The reaction [C4H7O2]* + MoO2Cl2 → Cl* + [C4H7O2]MoO2Cl at a full inhibitor layer of butanoic acid (bound by nPrCOOH + OH* → C4H7O2* + H2O; 3.4 per nm²), less one molecule per cell, on amorphous SiO2 with 4.1 OH per nm² (1.45 nm² cell, gas at 10 Pa) was studied in transition-state theory on optB88-vdW//r2SCAN+rVV10 (remark: not checked against measurements; from a constrained structure, not a true saddle; one patch of a glass that a learned potential made; the separated products may be too high; the slab has a lower form; with estimated vibrations), where its log10 of the net rate per site in s⁻¹, ignoring competing reactions (250 °C) equals -7.4, its log10 of the net rate per site in s⁻¹, ignoring competing reactions (400 °C) equals -6.0 and its log10 of the net rate per site in s⁻¹, ignoring competing reactions (550 °C) equals -5.0.
Within transition-state theory on ωB97M-V//r2SCAN+rVV10, the reaction N-H* + HfCp2Me2 → N-Hf(C5H5)2Me* + CH4 (HfCp2Me2 = bis(cyclopentadienyl)dimethylhafnium) on NH2/NH-terminated amorphous Si3N4 (4.3 NH2/nm², 4.3 NH/nm²) (1.16 nm² slab cell, gas phase at 10 Pa) (remark: r2SCAN+rVV10 missed its lab check on sticking probabilities; its edge-sharing tetrahedra may be unusually reactive; one patch of a glass that a learned potential made; the slab has a lower form) is found to have a log10 of the net rate per site in s⁻¹, ignoring competing reactions (150 °C) of -4.9, a log10 of the net rate per site in s⁻¹, ignoring competing reactions (250 °C) of -4.5, a log10 of the net rate per site in s⁻¹, ignoring competing reactions (350 °C) of -4.3 and a log10 of the net rate per site in s⁻¹, ignoring competing reactions (450 °C) of -4.1.
Within transition-state theory on r2SCAN+rVV10, the reaction [C5H7O2]* + HfI4 → I* + [C5H7O2]HfI3* at a full inhibitor layer of acetylacetone (enol) (bound by Hacac → C5H7O2* + ½ H2; 2.7 per nm²) on clean W(110) (1.48 nm² slab cell, gas phase at 10 Pa) (remark: not checked against measurements; the product can fall back, so it assumes a further step that takes 1 s; with estimated vibrations) is found to have a log10 of the net rate per site in s⁻¹, ignoring competing reactions (150 °C) of -13.9, a log10 of the net rate per site in s⁻¹, ignoring competing reactions (250 °C) of -12.7 and a log10 of the net rate per site in s⁻¹, ignoring competing reactions (350 °C) of -12.9.
The reaction HfCp2Cl2 → Hf(C5H5)2Cl* + Cl* (HfCp2Cl2 = dichlorobis(cyclopentadienyl)hafnium) at a full inhibitor layer of (dimethylamino)trimethylsilane (bound by SiMe3(NMe2) → SiC5H14N* + ½ H2; 1.9 per nm²) on clean Ru(0001) (1.57 nm² slab cell, gas phase at 10 Pa) was studied in transition-state theory on rev-vdW-DF2//r2SCAN+rVV10 (remark: not checked against measurements; a product has no bond to the surface, and might desorb; an unconfirmed saddle; other bonds change too; the inhibitors move aside, over an unknown barrier; the product can fall back, so it assumes a further step that takes 1 s; with estimated vibrations), where its log10 of the net rate per site in s⁻¹, ignoring competing reactions (150 °C) equals -14.2, its log10 of the net rate per site in s⁻¹, ignoring competing reactions (250 °C) equals -14.3 and its log10 of the net rate per site in s⁻¹, ignoring competing reactions (350 °C) equals -14.3.
Within transition-state theory on ωB97M-V//r2SCAN+rVV10, the reaction [C8H17S]* + Mo(CO)6 → [C8H17S]Mo(CO)5* + CO at a full inhibitor layer of 1-octanethiol (bound by OctSH + OH* → C8H17S* + H2O; 4.5 per nm²), less one molecule per cell, on amorphous Al2O3 surface bearing 7.2 OH groups per nm² (1.11 nm² slab cell, gas phase at 10 Pa) (remark: not checked against measurements; an unconfirmed saddle; one patch of a glass that a learned potential made; the slab has a lower form; with estimated vibrations) is found to have a log10 of the net rate per site in s⁻¹, ignoring competing reactions (150 °C) of -27.8, a log10 of the net rate per site in s⁻¹, ignoring competing reactions (250 °C) of -22.6 and a log10 of the net rate per site in s⁻¹, ignoring competing reactions (350 °C) of -19.0.
Within transition-state theory on rev-vdW-DF2//r2SCAN+rVV10, the reaction HfCp2Me2 → Hf(C5H5)2Me* + Me* (HfCp2Me2 = bis(cyclopentadienyl)dimethylhafnium) on amorphous HfO2 surface bearing 6.7 OH groups per nm² (1.19 nm² slab cell, gas phase at 10 Pa) (remark: this method missed its lab check on sticking probabilities; a lower path may exist; one patch of a glass that a learned potential made; the product can fall back, so it assumes a further step that takes 1 s; with estimated vibrations) is found to have a log10 of the net rate per site in s⁻¹, ignoring competing reactions (150 °C) of -8.1, a log10 of the net rate per site in s⁻¹, ignoring competing reactions (250 °C) of -9.1, a log10 of the net rate per site in s⁻¹, ignoring competing reactions (350 °C) of -10.2 and a log10 of the net rate per site in s⁻¹, ignoring competing reactions (450 °C) of -11.0.